DFT results

transition-state theory on r²SCAN+rVV10 gives one N2 molecule on free-standing monolayer h-BN with a ten-atom hole (two fused rings) whose 8 rim atoms each carry one H (the relaxed defect's two sides differ, and one is called the upper) (remark: not checked against measurements; rough, by a factor of ten or more; no tunnelling) a log10(k/s⁻¹) for crossing the permeation barrier, per pore, from the gas at 1 bar and 25 °C of 2.4, a log10 of the permeation rate prefactor (s⁻¹ per pore, from the gas phase at 1 bar, 25 °C) of 5.8, a log10(k/s⁻¹) for crossing the permeation barrier, per pore, from the gas at 1 bar and 400 °C of 4.8 and a log10 of the permeation rate prefactor (s⁻¹ per pore, from the gas phase at 1 bar, 400 °C) of 6.3. transition-state theory on r²SCAN+rVV10 predicts that one He atom on free-standing monolayer h-BN with a triangular nine-atom hole (six B and three N) whose 9 rim atoms each carry one H (remark: not checked against measurements; rough, by a factor of ten or more; no tunnelling) has a log10(k/s⁻¹) for crossing the permeation barrier, per pore, from the gas at 1 bar and 25 °C of 7.5, a log10 of the permeation rate prefactor (s⁻¹ per pore, from the gas phase at 1 bar, 25 °C) of 7.8, a log10(k/s⁻¹) for crossing the permeation barrier, per pore, from the gas at 1 bar and 400 °C of 7.8 and a log10 of the permeation rate prefactor (s⁻¹ per pore, from the gas phase at 1 bar, 400 °C) of 8.0. transition-state theory on HSE06-D3(BJ) on r²SCAN+rVV10 geometries predicts that Br/V_C-graphene (one Br atom, single vacancy, free-standing sheet) (remark: not checked against measurements; the atom probably desorbs more easily than it passes; rough, by a factor of ten or more; no tunnelling) has a log_10[k(25 °C)/s⁻¹] for crossing the sheet-penetration barrier from the site where it lands of -78.5 and a log_10[k(400 °C)/s⁻¹] for crossing the sheet-penetration barrier from the site where it lands of -28.2. transition-state theory on RPBE-D3(0) on r²SCAN+rVV10 geometries predicts that one Ne atom on free-standing monolayer 1H-WS2 with two S vacancies, one in each face and as close as they can be (remark: not checked against measurements; bonds of the sheet break open; new bonds form within the sheet; rough, by a factor of ten or more; no tunnelling) has a log10(k/s⁻¹) for crossing the permeation barrier, per pore, from the gas at 1 bar and 25 °C of -115.4 and a log10(k/s⁻¹) for crossing the permeation barrier, per pore, from the gas at 1 bar and 400 °C of -47.5. transition-state theory on RPBE-D3(0) on rev-vdW-DF2 geometries gives an individual He atom on a defect-free, free-standing trigonal prismatic (1H) TaS$_2$ monolayer (remark: not checked against measurements; rough, by a factor of ten or more; no tunnelling) a log10(k/s⁻¹) for crossing the permeation barrier, per pore, from the gas at 1 bar and 25 °C of -52.3 and a log10(k/s⁻¹) for crossing the permeation barrier, per pore, from the gas at 1 bar and 400 °C of -19.4. transition-state theory on r²SCAN+rVV10 predicts that Si/V_C-graphene (one Si atom, single vacancy, free-standing sheet) (remark: not checked against measurements; only between two bound sites, not for getting free; rough, by a factor of ten or more; no tunnelling) has a log_10[k(25 °C)/s⁻¹] for crossing the sheet-penetration barrier from the site where it lands of 0.4, a log10 of the prefactor for crossing the barrier through the sheet in s⁻¹ (from where it lands, 25 °C) of 12.6, a log_10[k(400 °C)/s⁻¹] for crossing the sheet-penetration barrier from the site where it lands of 7.3 and a log10 of the prefactor for crossing the barrier through the sheet in s⁻¹ (from where it lands, 400 °C) of 12.7. transition-state theory on rev-vdW-DF2 on r²SCAN+rVV10 geometries gives one Ar atom on free-standing monolayer 1H-MoS2 with one Mo vacancy (remark: not checked against measurements; a lower site may be missing; rough, by a factor of ten or more; no tunnelling) a log10(k/s⁻¹) for crossing the permeation barrier, per pore, from the gas at 1 bar and 25 °C of -63.6 and a log10(k/s⁻¹) for crossing the permeation barrier, per pore, from the gas at 1 bar and 400 °C of -24.8. transition-state theory on r²SCAN+rVV10 predicts that a single Cl atom on a pristine freestanding h-BN monolayer (remark: not checked against measurements; bonds of the sheet break open; the atom probably desorbs more easily than it passes; rough, by a factor of ten or more; no tunnelling) has a log_10[k(25 °C)/s⁻¹] for crossing the sheet-penetration barrier from the site where it lands of -147.9, a log10 of the prefactor for crossing the barrier through the sheet in s⁻¹ (from where it lands, 25 °C) of 11.0, a log_10[k(400 °C)/s⁻¹] for crossing the sheet-penetration barrier from the site where it lands of -59.3 and a log10 of the prefactor for crossing the barrier through the sheet in s⁻¹ (from where it lands, 400 °C) of 11.1. transition-state theory on r²SCAN+rVV10 gives one Ne atom on free-standing pristine monolayer h-BN (remark: not checked against measurements; bonds of the sheet break open; rough, by a factor of ten or more; no tunnelling) a log10(k/s⁻¹) for crossing the permeation barrier, per pore, from the gas at 1 bar and 25 °C of -197.4, a log10 of the permeation rate prefactor (s⁻¹ per pore, from the gas phase at 1 bar, 25 °C) of 5.3, a log10(k/s⁻¹) for crossing the permeation barrier, per pore, from the gas at 1 bar and 400 °C of -84.1 and a log10 of the permeation rate prefactor (s⁻¹ per pore, from the gas phase at 1 bar, 400 °C) of 5.6. transition-state theory on rev-vdW-DF2 on r²SCAN+rVV10 geometries predicts that one CH$_4$ molecule interacting with a free-standing graphene sheet with a naphthalene-shaped ten-atom vacancy whose 8 edge atoms are each bonded to one H atom (remark: not checked against measurements; rough, by a factor of ten or more; no tunnelling) has a log10(k/s⁻¹) for crossing the permeation barrier, per pore, from the gas at 1 bar and 25 °C of -0.7 and a log10(k/s⁻¹) for crossing the permeation barrier, per pore, from the gas at 1 bar and 400 °C of 3.6. transition-state theory on rev-vdW-DF2 on r²SCAN+rVV10 geometries predicts that one Xe atom on free-standing monolayer h-BN with a four-atom hole (one N and its three neighbours) whose 6 rim atoms are replaced by O (remark: not checked against measurements; rough, by a factor of ten or more; no tunnelling) has a log10(k/s⁻¹) for crossing the permeation barrier, per pore, from the gas at 1 bar and 25 °C of -46.5 and a log10(k/s⁻¹) for crossing the permeation barrier, per pore, from the gas at 1 bar and 400 °C of -17.5. transition-state theory on rev-vdW-DF2 on r²SCAN+rVV10 geometries gives one He atom on free-standing monolayer 1H-MoS2 with one S vacancy in the upper face (remark: not checked against measurements; rough, by a factor of ten or more; no tunnelling) a log10(k/s⁻¹) for crossing the permeation barrier, per pore, from the gas at 1 bar and 25 °C of -80.7 and a log10(k/s⁻¹) for crossing the permeation barrier, per pore, from the gas at 1 bar and 400 °C of -32.0. transition-state theory on rev-vdW-DF2 on r²SCAN+rVV10 geometries predicts that one NO molecule on a suspended pristine bilayer of hexagonal SiO$_2$ (remark: not checked against measurements; rough, by a factor of ten or more; no tunnelling) has a log10(k/s⁻¹) for crossing the permeation barrier, per pore, from the gas at 1 bar and 25 °C of -4.9 and a log10(k/s⁻¹) for crossing the permeation barrier, per pore, from the gas at 1 bar and 400 °C of 0.6. transition-state theory on HSE06-D3(BJ) on r²SCAN+rVV10 geometries gives one S atom on free-standing monolayer h-BN with a single N vacancy (the relaxed defect's two sides differ, and one is called the upper) (remark: not checked against measurements; only between two bound sites, not for getting free; leaving the opening costs more; rough, by a factor of ten or more; no tunnelling) a log10 of the rate of crossing the barrier through the sheet in s⁻¹ (from where it lands from above, 25 °C) of -18.5 and a log10 of the rate of crossing the barrier through the sheet in s⁻¹ (from where it lands from above, 400 °C) of -1.2. transition-state theory on rev-vdW-DF2 on r²SCAN+rVV10 geometries gives a pristine free-standing hexagonal SiO$_2$ bilayer with one Ar atom on it (remark: not checked against measurements; rough, by a factor of ten or more; no tunnelling) a log10(k/s⁻¹) for crossing the permeation barrier, per pore, from the gas at 1 bar and 25 °C of -14.0 and a log10(k/s⁻¹) for crossing the permeation barrier, per pore, from the gas at 1 bar and 400 °C of -2.9. transition-state theory on r²SCAN+rVV10 predicts that one Kr atom on free-standing graphene with a ten-atom hole (two fused rings) whose 8 rim atoms each carry one H (remark: not checked against measurements; rough, by a factor of ten or more; no tunnelling) has a log10(k/s⁻¹) for crossing the permeation barrier, per pore, from the gas at 1 bar and 25 °C of -1.4, a log10 of the permeation rate prefactor (s⁻¹ per pore, from the gas phase at 1 bar, 25 °C) of 5.9, a log10(k/s⁻¹) for crossing the permeation barrier, per pore, from the gas at 1 bar and 400 °C of 2.9 and a log10 of the permeation rate prefactor (s⁻¹ per pore, from the gas phase at 1 bar, 400 °C) of 6.1. transition-state theory on HSE06-D3(BJ) on r²SCAN+rVV10 geometries predicts that one He atom on free-standing pristine monolayer 1T-PtSe2 (remark: not checked against measurements; bonds of the sheet break open; rough, by a factor of ten or more; no tunnelling) has a log10(k/s⁻¹) for crossing the permeation barrier, per pore, from the gas at 1 bar and 25 °C of -68.1 and a log10(k/s⁻¹) for crossing the permeation barrier, per pore, from the gas at 1 bar and 400 °C of -26.4.